First-principles data

Q: What does r²SCAN give for S<sub>i</sub> migration in hexagonal tantalum silicide (TaSi<sub>2</sub>) (P6<sub>2</sub>22) (S substitutional on a Si site by kick-out in the ground state, highest saddle of [001] migration, S coordinated by 4 Si + 4 Ta, host Si atoms off their lattice sites)?
A: The closest S-Si contact is 2.31 Å, the closest S-Ta contact is 2.52 Å and the off-centre distance of sulfur from the closest ideal silicon site (vacated) is 0.31 Å.